Calculated properties

Crystal, Case, Functional, Remark, W 4f7/2 core-electron binding energy (CEBE) from EF on a scale anchored to one measured line [eV], W 4f7/2 CLS relative to the substrate component [eV], "W 4f7/2 core-level shift excluding final-state screening, relative to the same line of the substrate [eV]", Final-state component of the W 4f7/2 CLS (referenced to the substrate line) [eV]
clean W(110), "surface W atom (bonded to 10 W, and to C and F of the adsorbate; 0.2 Å above the adsorbate-free surface's top heavy atom; one of 2 alike) beside reacted hexafluorobutadiene (split into 3 × F (on W) and C4F3 (on W)), adsorption density 0.88 nm⁻²", r2SCAN ΔSCF on r2SCAN+rVV10 geometries, "its lab check passed, but had no case like this; other products may be lower", 31.49, 0.10, 0.27, -0.17